We ran PBEsol on Ca₂TeSe in P4/nmm, #129 (2/2 superlattice) and found that its hole effective mass m_h* harmonically averaged over directions is 0.328 m₀. When AlGaAsP in Pmm2, #25 (2/2 superlattice) is calculated with PBE, the hole effective mass m_h* harmonically averaged over directions is 0.211 m₀. We ran PBEsol on Al₂AsP in P3m1, #156 (3/3 superlattice) and found that its hole effective mass m_h* harmonically averaged over directions is 0.358 m₀. When ZnHgS₂ in Pmn2₁, #31 is calculated with GLLB-SC, the hole effective mass m_h* harmonically averaged over directions is 0.336 m₀.